transition-state theory on r²SCAN+rVV10 run on amorphous SiO2 film surface with an areal OH density of 4.1/nm², reaction OH* + Hhfac → hfac* + H2O (Hhfac = hexafluoroacetylacetone (enol)), 1.45 nm² cell, gas at 10 Pa (remark: not checked against measurements; one patch of a glass that a learned potential made; the slab has a lower form) finished: Arrhenius activation energy of desorption of the gaseous product (250 °C) = 0.27 eV, log10 of the prefactor of desorption of the gaseous product in s⁻¹ (250 °C) = 14.9, log10 of the rate constant of desorption of the gaseous product in s⁻¹ (250 °C) = 12.2
transition-state theory on r²SCAN+rVV10 run on amorphous HfO2 film surface with an areal OH density of 6.7/nm², reaction OH* + Si(nBu)(OH)3 → C4H11O3Si* + H2O (Si(nBu)(OH)3 = butyltrihydroxysilane), 1.19 nm² cell, gas at 10 Pa (remark: not checked against measurements; one patch of a glass that a learned potential made; with estimated vibrations) finished: Arrhenius activation energy of desorption of the gaseous product (250 °C) = 1.05 eV, log10 of the prefactor of desorption of the gaseous product in s⁻¹ (250 °C) = 16.5, log10 of the rate constant of desorption of the gaseous product in s⁻¹ (250 °C) = 6.4
transition-state theory on rev-vdW-DF2//r²SCAN+rVV10 run on amorphous Si3N4 with 4.3 NH2 and 4.3 NH per nm², reaction [C5H7O2]* + Ru(tmm)(CO)3 → [C5H7O2]Ru(tmm)(CO)2* + CO (Ru(tmm)(CO)3 = tricarbonyl(trimethylenemethane)ruthenium) at a full inhibitor layer of acetylacetone (enol) (bound by Hacac + NH2* → C5H7O2* + NH3; 3.4 per nm²), 1.16 nm² cell, gas at 10 Pa (remark: not checked against measurements; its edge-sharing tetrahedra may be unusually reactive; one patch of a glass that a learned potential made; the slab has a lower form; with estimated vibrations) finished: Arrhenius activation energy of desorption of the gaseous product (250 °C) = 0.09 eV, log10 of the rate constant of desorption of the gaseous product in s⁻¹ (250 °C) = 12.7
transition-state theory on optB88-vdW//r²SCAN+rVV10 run on amorphous Al2O3 with 7.2 OH per nm², reaction [C2H3O2]* + Ru(tmm)(CO)3 → [C2H3O2]Ru(tmm)(CO)2* + CO (Ru(tmm)(CO)3 = tricarbonyl(trimethylenemethane)ruthenium) at a full inhibitor layer of acetic acid (bound by AcOH + OH* → C2H3O2* + H2O; 5.4 per nm²), less one molecule per cell,, 1.11 nm² cell, gas at 10 Pa (remark: not checked against measurements; one patch of a glass that a learned potential made; the reference layer relaxed to a lower form; the slab has a lower form; with estimated vibrations) finished: Arrhenius activation energy of desorption of the gaseous product (250 °C) = 0.32 eV, log10 of the rate constant of desorption of the gaseous product in s⁻¹ (250 °C) = 12.0
transition-state theory on ωB97M-V//r²SCAN+rVV10 run on amorphous Ta2O5 film surface with an areal OH density of 4.7/nm², reaction OH* + BuPO3H2 → O2P(OH)Bu* + H2O (BuPO3H2 = butylphosphonic acid), 1.27 nm² cell, gas at 10 Pa (remark: not checked against measurements; one patch of a glass that a learned potential made; the slab has a lower form; with estimated vibrations) finished: Arrhenius activation energy of desorption of the gaseous product (250 °C) = 1.21 eV, log10 of the rate constant of desorption of the gaseous product in s⁻¹ (250 °C) = 4.6